Calculated properties

Ta2GaC MAX phase (P63/mmc), (10-10) surface
functional: the study of adsorption in HSE06 (starting from r2SCAN's structures)
Ead of O using HSE06: -1.298 eV

LaIr2Ge2 (P4/nmm), (102) surface
functional: r2SCAN+rVV10
surface energy: 1.73 J m⁻²

Ca5Ni2Sb (I4/mcm)
functional: DFT (r2SCAN)
shear modulus G: 20 GPa
Young's modulus E: 51 GPa

Hf4N3 (#160), single antimony impurity atom
functional: DFT (PBEsol)
solution energy of Sb on the Hf site: 1.09 eV
heat of solution of antimony on the hafnium sublattice at the solubility limit: 2.08 eV
ΔV per Sb-for-Hf substitution: 6.1 Å^3

cesium tetrafluoroberyllate (#62)
functional: r2SCAN+rVV10
shear modulus G: 15 GPa
Young's modulus E: 39 GPa

NaPt4Ga2 (P42/mnm)
functional: DFT (r2SCAN)
net magnetization: 0.00 μB per atom

Ga2GeTe (#122), neutral Te vacancy (VTe), Te-rich
functional: DFT (r2SCAN)
defect formation enthalpy ΔHf: 3.28 eV

niobium gallium carbide MAX phase
functional: DFT (r2SCAN)
ΔEf: -0.61 eV atom⁻¹

Rh3TiMg2 (#65)
functional: DFT (r2SCAN)
volume per atom: 14.6 Å³/atom

NbS2ICl(001) slab (#2)
functional: r2SCAN+rVV10
ionization potential (IP): 5.75 eV

HfYN2(10-17) slab (#166)
functional: DFT (r2SCAN)
surface energy: 1.83 J m⁻²

CuHfGe2 (#129)
functional: r2SCAN+rVV10
bulk elastic modulus: 135 GPa

ReZn7Hg24Se32 (#121)
functional: r2SCAN+rVV10
volumetric mass density: 7.59 g/cm³
decomposition energy ΔEd (compound minus competing phases): 70 meV/atom
cohesion energy: 2.25 eV atom⁻¹
total DOS at the Fermi energy: 0.05 per eV per atom

In8Cu7AgTe16(101) slab (#82)
functional: DFT (r2SCAN)
remark: may be polar
surface energy: 0.42 J m⁻²

Ba3Fe3Ge2NbO14 (#150)
functional: r2SCANh
computed bandgap energy: 3.49 eV

GaBF4 (#121)
functional: DFT (r2SCAN)
volume per atom: 15.3 Å³/atom